{"formula": "ordered In0.875Ga0.125P0.25As0.75", "sg": "Pmm2, no. 25", "case": "neutral V_As center (site 3 of 4), supercell size: 32 atoms, reference: pure elements", "xc": "r2SCAN+rVV10", "remark": "doubtful: it includes the strain energy of another functional's geometry", "ΔEf [eV]": 2.9}
{"formula": "SnVO4", "sg": "Cmmm, no. 65", "xc": "PBEsol+SOC", "highest spin magnetic moment among all atomic sites [μB]": 0.999, "maximum on-site orbital magnetic moment (absolute value) [μB]": 0.031}
{"formula": "K2NiF4-type Ca2SiO4", "sg": "I4/mmm, no. 139", "case": "Ti_Ca center, substituted fraction x = 1/10", "xc": "HSE06 hybrid DFT", "calculated largest spacing between adjacent energy levels near the Fermi level [eV]": 2.926, "calculated occupied-unoccupied gap [eV]": 2.764, "total spin moment per cell [μB]": 2, "highest spin magnetic moment among all atomic sites [μB]": 1.660}
{"formula": "chalcopyrite AgAlS2", "sg": "I-42d", "case": "Rh substituting for Al, 1 in 8", "xc": "HSE06 hybrid DFT", "remark": "doubtful", "calculated largest spacing between adjacent energy levels near the Fermi level [eV]": 0.860, "lab value": "undoped AgAlS2 (chalcopyrite, I-42d): band gap = 3.13 eV"}
{"formula": "ordered In0.5Ga0.5P0.5Sb0.5", "sg": "I2_12_12_1, no. 24", "case": "As_P center, substituted fraction x = 1/8", "xc": "SevenNet-l3i5+D3(BJ) (machine-learned potential)", "substitution energy E_sub [eV]": 0.1}
{"formula": "ordered Zn0.5Hg0.5GeP1.5As0.5", "sg": "P1, no. 1", "xc": "HSE06 hybrid DFT", "volume [Å³ per atom]": 22}
{"formula": "AlFeMnTi", "sg": "F-43m, no. 216", "xc": "PBEsol+DMFT", "long-time d-shell moment in the paramagnet (maximum over sites) [μB]": 2.102, "largest instantaneous d-shell magnetic moment [μB]": 2.676}
{"formula": "RuAgO4", "sg": "C2/c", "case": "Co substituting for Ru, 1 in 4", "xc": "HISS", "DOS within ~0.4 eV of EF [states/eV per atom]": 0.156}
{"formula": "Mg2SrP2O8", "sg": "P-3, no. 147", "xc": "HSE12s", "electron effective mass m* [m_0]": 0.51}
{"formula": "InPd4Sc2Y(10-10) surface", "sg": "R-3m, no. 166", "case": "t_film = 4.0 Å", "xc": "MS-PBEl", "DOS within ~0.2 eV of EF [states/eV per atom]": 0.688}
{"formula": "cubic TiSrO3", "case": "C_O center, substituted fraction x = 1/24", "xc": "SevenNet-l3i5+D3(BJ) (machine-learned potential)", "substitution energy E_sub [eV]": 7.8}
{"formula": "SnPt4", "sg": "C2/c, no. 15", "case": "neutral V_Sn center, supercell of 30 atoms, under platinum-rich conditions", "xc": "DFT-LDA", "remark": "doubtful: it includes the strain energy of another functional's geometry", "ΔEf [eV]": 2.6}
{"formula": "Rh2WMg(110) surface", "sg": "P4/mmm, no. 123", "case": "t_film = 8.1 Å", "xc": "HISS", "E_vac − EF [eV]": 4.7}
{"formula": "Al4CoTi", "case": "slab model of the (010) surface, ~10 Å thick, indexed on the ordered crystal's axes, outermost Al replaced by Ge", "xc": "r2SCAN meta-GGA", "DOS within ~0.2 eV of EF [states/eV per atom]": 0.537}
{"formula": "ordered Hf0.75Zr0.25InN2", "sg": "I4mm, no. 107", "xc": "PET-MAD-S 1.6 (machine-learned potential)", "volume [Å³ per atom]": 12}
{"formula": "ScO2(010) surface", "sg": "C2/m, no. 12", "case": "t_film = 8.4 Å", "xc": "r2SCAN meta-GGA", "IP [eV]": 4.8}
{"formula": "Cu2NiSi", "sg": "I-4m2, no. 119", "xc": "r2SCAN+rVV10", "volume [Å³ per atom]": 11}
{"formula": "Al2Sc6O(111) surface", "sg": "Fm-3m, no. 225", "case": "t_film = 10.1 Å", "xc": "r2SCAN meta-GGA", "E_vac − EF [eV]": 3.9}
{"formula": "CoFe5Mn2(11-20) surface", "sg": "P-6m2, no. 187", "case": "t_film = 4.9 Å", "xc": "DFT (PBEsol)", "remark": "doubtful: the cells may differ in a second way, such as a distortion that only some of them made, so their differences needn't come from the stated change", "DOS within ~0.2 eV of EF [states/eV per atom]": 1.276, "spin polarisation of the electronic states near the Fermi level [%]": -20.23, "highest spin magnetic moment among all atomic sites [μB]": 3.770}
{"formula": "InNaCs2Br6", "sg": "Fm-3m, no. 225", "case": "neutral O_i center, 30-atom simulation cell", "xc": "DFT (PBEsol)", "calculated largest spacing between adjacent energy levels near the Fermi level [eV]": 1.792, "calculated occupied-unoccupied gap [eV]": 1.792}
{"formula": "NiAs-type BaO", "sg": "P6_3/mmc, no. 194", "case": "Lu_Ba center, substituted fraction x = 1/18", "xc": "HSE06 hybrid DFT", "highest spin magnetic moment among all atomic sites [μB]": 0.025}
{"formula": "Ag5Pd4", "sg": "I4/mmm, no. 139", "case": "Cd_Ag center (next to 6 Ag and 6 Pd), substituted fraction x = 1/15", "xc": "DFT (PBEsol)", "remark": "doubtful", "DOS within ~0.4 eV of EF [states/eV per atom]": 0.530}
{"formula": "AlBNP", "sg": "R3m, no. 160", "case": "Cd_Al center, substituted fraction x = 1/13", "xc": "r2SCAN+D3(BJ)", "remark": "doubtful", "substitution energy E_sub [eV]": 3.2}
{"formula": "Ga4V2Sc", "sg": "I4/mmm, no. 139", "case": "neutral v_Ga center, supercell size: 28 atoms, reference: pure elements", "xc": "PET-OMat-S (machine-learned potential)", "ΔEf [eV]": 2.2}
{"formula": "SnTe2", "sg": "R-3m", "case": "sheet, 2 layers", "xc": "SCAN+rVV10", "calculated band gap [eV]": 0.0}
{"formula": "RuMnCrAs(110) surface", "sg": "F-43m, no. 216", "case": "t_film = 8.3 Å", "xc": "r2SCAN meta-GGA", "specific surface energy [J/m^2]": 0.9}
{"formula": "Bi2Zn2Ba", "sg": "P-3m1, no. 164", "xc": "HSE06 hybrid DFT", "remark": "doubtful: it includes the strain energy of another functional's geometry", "formation energy from the elements [eV atom⁻¹]": -0.5}
{"formula": "CrAs2", "sg": "Pnn2, no. 34", "xc": "r2SCAN meta-GGA", "highest spin magnetic moment among all atomic sites [μB]": 2.621}
{"formula": "PdY2Ca(110) surface", "sg": "P4/mmm, no. 123", "case": "t_film = 7.5 Å", "xc": "HSE06 hybrid DFT", "DOS within ~0.2 eV of EF [states/eV per atom]": 0.713}
{"formula": "WBaO4(001) surface", "sg": "P2_1/m, no. 11", "case": "t_film = 21.8 Å", "xc": "r2SCAN meta-GGA", "calculated band gap [eV]": 2.9}
{"formula": "Hf2Zn2Ga", "sg": "P4/mbm", "case": "Sn substituting for Ga, 1 in 6", "xc": "AM05", "DOS within ~0.4 eV of EF [states/eV per atom]": 0.478}
{"formula": "Ni3AuInBi", "sg": "P3m1", "case": "neutral Ni vacancy (next to 2 Au, 3 Bi, 3 In and 6 Ni), 36-atom cell, from the pure elements", "xc": "HSE06 hybrid DFT", "remark": "doubtful: it includes the strain energy of another functional's geometry", "ΔEf [eV]": -0.1}